Computed values

At the hybrid DFT (HSE06) level, ilmenite-type zinc metastannate (uniaxial ε_[0001] = +3.6%, ε⊥ = 0) shows a mean nearest-neighbour (NN) spacing of 2.045 Å, a minimum first-shell coordination distance d_min of O of 2.045 Å and a longest O bond length in the first coordination shell of 2.384 Å.